vacuum-separated ZrO2 (101) slab containing 6 cation planes and constructed from the tetragonal structure (space group P42/nmc), indexed on a 3.6 × 3.6 × 5.2 Å cell, with 2 H2O taken up on each face, doped with 2 Y for Zr and 1 O vacancy per 45 Å² cell, dopants in the second cation layer | PBEsol on r2SCAN+rVV10 geometries (remark: the same calculation in r2SCAN+rVV10 missed its lab check; includes a lasting rearrangement of the host) | yttrium segregation energy with respect to the slab center (negative values favor segregation): -0.287 eV per Y
a free-standing (001) film of 6 cation layers cut from monoclinic (P21/c) HfO2, 2×1 cell, bare, doped with 1 Y for Hf and 1 interstitial H per 53 Å² cell, dopants in the outermost cation layer | r2SCAN on r2SCAN+rVV10 geometries (remark: the same calculation in r2SCAN+rVV10 missed its lab check) | yttrium segregation energy with respect to the slab center (negative values favor segregation): -2.038 eV per Y